Compound, Case, Functional, Average Mn–C bond length [angstrom], Smallest intermolecular F–H separation [angstrom], Smallest intermolecular F–C separation [angstrom], Smallest intermolecular O–H separation [angstrom], Smallest intermolecular Mn–F separation [angstrom]
solid Mn(C5H5)(C3H2F2)(CO)2 (C3H2F2 has SMILES C=C=C(F)F), "molecular solid crystallizing in P1̄, primitive cell containing 2 formula units", rev-vdW-DF2, 2.044, 2.37, 3.00, 2.48, 4.15